Formula, Symmetry, Functional, Result
"ZnTe, doped with 10^17.5 cm⁻³ As, grown at 920 °C with anion share 0.38", -, HSE (33% exact exchange) defect energies in mass action, log₁₀(p/cm⁻³) 17.42; base-10 logarithm of the compensating charge per cubic centimeter 12.78; thermodynamic supersaturation -0.914 eV
CoTa₂, I4/mcm, r2SCAN meta-GGA, magnetization M 0.00 μ_B/atom
H₃₆Mg₁₅Os₆Sb₂, Pm, r2SCAN meta-GGA, mass per unit volume 5.07 g/cm^3; decomposition energy (negative if stable) 1 meV per atom; cohesive energy of the solid 3.18 eV atom⁻¹
surface with F–Si(NH)–Si–Br dimers, -, DFT (PBE), E_strain + E_steric 0.95 eV per dimer; ionization potential 5.56 eV